At the r2SCAN level, C on O's site next to In on Hf's site in monoclinic HfO2 (space group P21/c) (charge +3, on the O site with 3 Hf at 2.04 to 2.14 Å) shows a Bader charge of O (one atom 3.7 Å from the defect's centre) of -1.30 e, a Bader charge of Hf (one atom 3.9 Å from the defect's centre) of 2.64 e and a Bader charge of O (one atom 5.4 Å from the defect's centre) of -1.32 e. According to r2SCAN, P63mc AlN containing 1.3×10²¹ cm⁻³ of Pb_Al substitutional defects (2.78% of Al sites) (periodic array of neutral dopants, at the undoped r2SCAN lattice, no spin-orbit coupling) (remark: not checked against measurements; one dopant per cell can't show mixed charge states) has a number of free carriers per dopant in the host's bands of 0.00. At the r2SCAN level, the C interstitial near the Al<sub>2</sub>O<sub>3</sub>/4H-SiC(0001) interface (4.4 Å into the amorphous Al2O3 from interface 2, the C face, (000-1), of 4H-SiC against Al2O3, bonded to 1 Al + 2 O at charge +2, bonded to 3 Al + 1 O at charge -2, Fermi level at the VBM of 4H-SiC, against graphite) (remark: one site in one model; includes a wider rearrangement of the stack; the defect moves or rebonds away from this site; not checked against measurements) shows a formation energy (charge -2) of 7.67 eV. At the r2SCAN level, an N vacancy in the near-interface region of SiO<sub>2</sub> on polar-face Al<sub>0.25</sub>Ga<sub>0.75</sub>N (5.9 Å into the Al0.25Ga0.75N from interface 2, the N face, (000-1), of Al0.25Ga0.75N against SiO2, at a site bonded to 2 Al + 2 Ga) (remark: one site in one model; the same calculation in HSE06 missed its lab check) shows an effective correlation energy U (charge 0) of 0.30 eV. According to r2SCAN+rVV10, a single Nb adatom on TiN(111), with a full layer of O in the places of the next N (unreacted with the surface) (remark: this method missed its lab check; an idealized termination) has a binding energy against the free atom (positive if bound) of 4.95 eV. At the r2SCAN level, the (Y<sub>Sn</sub>–In<sub>Sn</sub>) defect complex in tetragonal SnO (charge 0) shows a Bader charge of Sn (one atom 4.2 Å from the defect's centre) of 1.29 e, a Bader charge of Sn (mean over 2 atoms 4.6 Å from the defect's centre) of 1.32 e, a Bader charge of Sn (one atom 4.7 Å from the defect's centre) of 1.32 e, a Bader charge of Sn (one atom 4.8 Å from the defect's centre) of 1.32 e and a Bader charge of Sn (one atom 5.3 Å from the defect's centre) of 1.32 e. According to r2SCAN ΔSCF on r2SCAN+rVV10 geometries, a Si atom (bonded to O and 3 C) of intact adsorbed SiMe3(OH) on bare (010) surface of NiSi (space group Pnma, b < a and b < c) (coverage 0.89 per nm²) (remark: its lab check passed, but had no case like this; the thin slab distorts; the surface is metastable, as it has a lower form; the hole is probably overscreened in this small cell) has a core-level Si 2p3/2 binding energy (from the Fermi level, calibrated to one measured line) of 102.02 eV, a core-level Si 2p3/2 binding-energy shift (relative to the substrate's own line) of 2.46 eV and a final-state (screening) part of the Si 2p3/2 shift (relative to the substrate's own line) of 2.01 eV. At the r2SCAN with semicore states level, an In atom (bonded to 6 O at 2.12 to 2.34 Å) in a-InZnO (In:Zn = 2:1) (defect-free, quenched sample 7) (remark: such values missed their lab check, which had only other elements; a learned potential made the glass) shows a quadrupole coupling C_Q of ¹¹⁵In of 185 MHz. According to HSE06 on r2SCAN geometries, a Ga atom (bonded to 4 O; 3.47 Å from the defect) at an O vacancy (charge 0; the missing O was bonded to 3 In; nearest metals In at 1.7 Å, In at 2.0 Å, In at 2.3 Å, Ga at 3.0 Å and Ga at 3.5 Å) in amorphous In-Ga-Zn-O (In:Ga:Zn = 3:2:1) (remark: such values missed their lab check; a learned potential made the glass) has a quadrupole coupling C_Q of ⁷¹Ga of 22.0 MHz. According to HSE06, the (N<sub>O</sub>–Li<sub>Zn</sub>) defect complex in InGaZnO<sub>4</sub> (space group P2/m) (with its cations ordered, on the O site with 2 Ga + 2 Zn neighbours at a mean 2.03 Å, net spin 1 μB at charge +1 and 0 μB at charge 0) (remark: one charge is never the lowest (negative U); such energies were too low in their lab check) has a vertical photoionization energy (electron release from charge 0) of 2.76 eV and a vertical emission energy if radiative (hole capture at charge 0) of 0.26 eV. According to DD-r2SCAN, Cu on Ti's site in anatase TiO2 (space group I41/amd) (net spin 2 μB at charge -1 and 1 μB at charge -2) (remark: the carrier changes its orbital on the way; the host also self-traps holes; such barriers missed their lab check, and real ones can be far lower) has a Marcus capture barrier (hole capture at charge -2) of 0.22 eV. According to r2SCAN ΔSCF on HSE06 geometries, an In atom (bonded to 5 O at 2.06 to 2.23 Å; 3.0 Å from the defect's centre; 0.3 Å into the amorphous InGaZnO4 from the interface) at an O vacancy with added 2 H (charge +4; 0.2 Å into the amorphous SiO2 from the interface) in a stack of amorphous SiO2 on amorphous InGaZnO4 (model 2) (remark: atoms' shifts narrowly missed their lab check; one small model of the interface; atoms move off their sites; the passivant doesn't stay bonded at the defect; a final state kept from drawing electrons into an empty level) has a core-level In 3d binding-energy shift (relative to the mean line inside the amorphous InGaZnO4 without the defect) of 1.86 eV. At the HSE06 + transition-state theory with a kT/h prefactor level, a Si dangling bond (backed by two Si and one Ge, a centre of the Pb family) near the interface of SiO<sub>2</sub> layer on Si<sub>0.75</sub>Ge<sub>0.25</sub>(001) strained to match silicon in-plane (0.9 Å into the Si0.75Ge0.25 from interface 1, total charge 0, reaction: Si-F + H2O → Si-OH + HF) (remark: one path at one site in one model; the reactants have a lower arrangement; not checked against measurements) shows a log10 of the zero-point-corrected forward rate per second (at 125 °C) of 3.3 and a log10 of the zero-point-corrected forward rate per second (at 400 °C) of 7.5. According to r2SCAN, a freestanding 1.09-nm-thick (111)-oriented thin film of Nb<sub>3</sub>Al (space group Pm-3n) (15 atomic layers, both faces Al-terminated) has a relaxed interlayer spacing (layers 1 and 2 from the top) of 0.653 Å, a relaxed interlayer spacing (layers 2 and 3 from the top) of 0.767 Å and a relaxed interlayer spacing (layers 3 and 4 from the top) of 0.572 Å. According to r2SCAN, an O atom (bonded to 3 In and 1 Ga; 2.95 Å from the defect) at an O vacancy (charge +2; the missing O was bonded to 3 In and 1 Ga; nearest metals Ga at 2.2 Å, In at 2.3 Å, In at 2.8 Å and Ga at 3.9 Å) in amorphous In-Ga-Zn-O (In:Ga:Zn = 10:1:1) (remark: not checked against measurements; a learned potential made the glass; includes a lasting rearrangement of the glass; without the cell's charged background, about 0.2 eV higher per unit of positive charge; with the core hole its sign may differ) has an initial-state O 1s binding-energy shift (relative to its element's mean in the defect-free film) of 0.56 eV and an initial-state O 1s binding-energy shift (relative to the same atom without the defect) of 0.03 eV. At the r2SCAN level, an O atom (bonded to 3 Ga; 3.13 Å from the defect) at an O vacancy with one H 2.2 Å away (charge -1; as H on metal; the missing O was bonded to 2 Ga and 1 Zn; the metals nearest to the vacant site are Ga at 1.6 Å, Ga at 1.7 Å, Zn at 2.4 Å, Ga at 3.0 Å and Ga at 3.1 Å) in a-GaZnO (Ga:Zn = 5:1) (remark: such values missed their lab check; a learned potential made the glass; metals trap two of the electrons) shows a quadrupole coupling C_Q of ¹⁷O of 4.80 MHz and a field-gradient asymmetry η of 0.36. At the CCSD(T)//ωB97X-D3(BJ) level, the protonolysis reaction MoH<sub>2</sub>(O)Cl<sub>2</sub>(g) + H<sub>2</sub>(g) → MoH<sub>3</sub>(O)Cl(g) + HCl(g) (remark: the same calculation in ωB97M-V missed its lab check on transition metals' reaction enthalpies) shows a reaction enthalpy at 298 K of 73.8 kJ/mol. According to PBEsol, the band of the Ir-Si stretch of Si bonded to three C and Ir (mixed with the skeletal bend at Si bonded to three C and Ir; one mode per cell) at the reacting site before the step Cl* + SiMe3* → SiMe3Cl (earlier: SiMe3Cl dissociates at its bond to Cl) on Ir(111) with no preadsorbed species (1.0 nm² cell) has a mean length of the stretching bonds of 2.424 Å. At the B3LYP-D4/C-PCM level, the aqueous reaction in which the HO<sub>2</sub>⁻ anion oxidizes the silicon–germanium bond of the SiGe model cluster Si(GeH<sub>3</sub>)(SiH<sub>3</sub>)(OH)-GeH<sub>3</sub> (3 further explicit waters, etchant at 1 mol/L, multistep oxidation) (remark: this method missed its lab check; ωB97M-V's barriers for Ge and SiGe are far above those from measured etch rates) shows a Gibbs energy rise at 25 °C (between the two points that set ωB97M-V's barrier) of 48.8 kJ/mol. At the r2SCAN on HSE06 geometries level, Ir on In's site in bixbyite In2O3 (space group Ia-3) (charge +3, spin 3/2, on the In site with 6 O at a mean 2.18 Å, about S6 symmetry, nucleus: O with 4 In at 2.09 to 2.29 Å, 4.02 Å from the atom with the most spin, mean of 6 alike) shows a quadrupole coupling eQVzz/h of ¹⁷O of -1.66 MHz and a net spin on the atom (in its Voronoi cell) of 0.044 electrons. At the TASK level, interstitial H near the interface of HfO2/SiO2 on Si(110) (0.1 Å into the Si from interface 1, the upper (110) face of Si against SiO2, bonded to 1 O at charge +1, bonded to 1 Si at charge -1) (remark: one site in one model; a metastable level in HSE06; its rebonding leaves an atom further out short of a bond; its depth differs with its charge; the same calculation in HSE06 missed its lab check) shows a transition level above valence band of Si (+1/0) of 0.76 eV. At the r2SCAN on HSE06 geometries level, the (Zn<sub>Al</sub>–C<sub>N</sub>) defect complex in wurtzite AlN (space group P6<sub>3</sub>mc) (charge -1, spin 1/2, about C3v symmetry, nucleus: Al with 3 N at 1.89 to 1.92 Å and 1 C at 1.91 Å, 1.91 Å from the atom with the most spin, mean of 3 alike) shows a quadrupole coupling eQVzz/h of ²⁷Al of -7.96 MHz and a net spin on the atom (in its Voronoi cell) of 0.007 electrons. At the r2SCAN ΔSCF level, Al on C's site next to Si on C's site in C (space group Fd-3m) (charge +1, atom: C with 3 C at 1.52 to 1.54 Å and 1 Si at 1.79 Å, 1.8 Å from the defect) (remark: such values missed their lab check; one k-point can split like atoms by about 0.3 eV) shows a core-level C 1s binding-energy shift (relative to the perfect crystal) of -0.68 eV, an initial-state part of the C 1s shift (relative to the perfect crystal) of -0.65 eV and a final-state (screening) part of the C 1s shift (relative to the perfect crystal) of -0.03 eV. According to r2SCAN, substitutional Cr on the Ga site at the Ga core of the undissociated 60° dislocation in GaAs (space group F-43m) (Burgers vector 1/2⟨110⟩, line along ⟨110⟩, glide plane (111), core structure: glide set, with a 5/7 ring and a single period, one defect per 16.0 Å of line) (remark: not checked against measurements; includes the potential of a charged line, which depends on the cell) has a transition level above the bulk valence band (0/-1, at the core) of 0.41 eV. At the LAK ΔSCF on r2SCAN geometries level, an O atom (of a hydroxyl; neighbours Zn at 1.92 Å (which has 4 O), Zn at 2.13 Å (4 O); H at 0.967 Å; 0.97 Å from the defect) at interstitial H (charge -1; as a hydroxyl; nearest metals Zn at 2.5 Å, Zn at 2.6 Å, Zn at 2.7 Å, Zn at 2.7 Å and In at 2.9 Å) in a-InZnO (In:Zn = 1:3) (remark: a learned potential made the glass; it may ionize in a larger cell; metals trap two of the electrons, and in HSE06 such forms are almost never as stable as charge +1; includes a lasting rearrangement of the glass; without the cell's charged background, about 0.2 eV higher per unit of positive charge) shows a core-level O 1s binding-energy shift (relative to its element's mean in the defect-free film) of 0.67 eV. According to rev-vdW-DF2, an ordered monolayer of the phosphonic acid C18H39O3P (R-PO(OH)2 → RPO3H* + ½ H2, R = octadecyl) on bare (111)-oriented aluminum surface (3.63 molecules per nm², 1 per cell) (remark: this kind of calculation missed its lab check; such tilts were far too large) has a tilt of the tails from the surface normal of 51 degrees. According to r2SCAN molecular dynamics, the recoil ejection of Mo from the surface of (110)-oriented molybdenum with 7.2 × 10¹⁴ hydrogen atoms/cm² added to its bare surface (kick along the outward normal to the Mo atom, which has 10 Mo-Mo and 2 Mo-H bonds to the surface and lies 1.11 Å below the highest atom, 0.84 nm² cell at 0 K, one trajectory after a recoil of 8.211 eV) has a kinetic energy of the Mo along the normal (at 139.39 fs) of 0.87 eV and a kinetic energy of the Mo along the normal (at 178.99 fs) of 0.58 eV. At the rev-vdW-DF2 level, a parallel-stacked MgBr<sub>2</sub> (top)/HfSe<sub>2</sub> (bottom) bilayer in the AbC AbC configuration (sites lettered from the bottom, anions in capitals, strained to a common lattice) (remark: not checked against measurements) shows a calculated band gap of 0.61 eV. According to r2SCAN-D4/SMD//B3LYP-D4, hydrolysis of the Ti–O bond in the TiO<sub>2</sub> cluster model Ti(OH)<sub>3</sub>-OTi(OH)<sub>3</sub> by H2O in aqueous solution (6 further explicit waters, in pure water, hydrolysis) (remark: this method missed its lab check; includes the metal's uptake of water; the metal may hold too few waters; forms with a further bridge, which can be much lower, were left out) has a Gibbs energy of the reactant complex relative to the separated reactants (25 °C) of -8.6 kJ/mol, a Gibbs energy of the transition state relative to the separated reactants (Ti-O breaks, 25 °C) of 24.9 kJ/mol and a Gibbs energy of the product complex relative to the separated reactants (25 °C) of 23.4 kJ/mol. According to HSE06-D3(BJ)//r2SCAN+rVV10, the etch step *OH + *OH → *O + H2O(g) (H2O forming from OH and a neighbouring OH; once the site has reacted with 2 HF) on bare rutile GeO2(110) (1.07 nm² cell) (remark: not checked against measurements; sensitive to the slab's thickness; the initial surface may have a lower form) has an activation barrier of 2.18 eV and a reverse barrier (from the adsorbed products) of 0.79 eV. According to rev-vdW-DF2//r2SCAN+rVV10, the etch step (*N)2SiF2 + Cl(g) → (*N)SiClF2 + *N• (Cl• breaking the Si-N back bond, from the Si side; once the site has reacted with 1 HF) on amorphous Si3N4 with 4.3 F and 4.3 NH per nm² (at a site where one Si atom starts bonded to F at 1.58, F at 1.58, N at 1.73, N at 1.74 Å, 1.16 nm² cell) (remark: r2SCAN+rVV10 missed its lab check on barriers; a barrierless path may exist; a higher saddle may lie on the way; a lower path may exist; any barrier to the etchant's arrival is left out; its edge-sharing tetrahedra may be unusually reactive; one patch of a glass that a learned potential made; one site of one small amorphous model; semilocal DFT tends to lower or remove radicals' barriers; the saddle covers only a later part of the step; the surface is metastable, as it has a lower form) has an activation barrier (from the adsorbed state) of 0.93 eV. At the HSE06 on r2SCAN geometries level, an O atom (neighbours Ga at 1.89 Å (which has 5 O), Zn at 2.01 Å (4 O), In at 2.20 Å (5 O), In at 2.21 Å (5 O); 2.87 Å from the defect) at an O vacancy with one H 2.9 Å away (charge 0; as H on metal; the missing O was bonded to 3 In; the metals nearest to the vacant site are In at 2.1 Å, In at 2.5 Å, In at 2.6 Å, Ga at 2.7 Å and Ga at 3.1 Å) in amorphous In-Ga-Zn-O (In:Ga:Zn = 2:1:3) (remark: not checked against measurements; a learned potential made the glass; the structure isn't a minimum in HSE06; it may ionize in a larger cell; this form is never the stable one in HSE06) shows an isotropic ¹⁷O hyperfine coupling of -65.0 MHz, a principal ¹⁷O hyperfine value (smallest in size) of -53.7 MHz, a principal ¹⁷O hyperfine value (middle in size) of -53.8 MHz and a principal ¹⁷O hyperfine value (largest in size) of -87.4 MHz.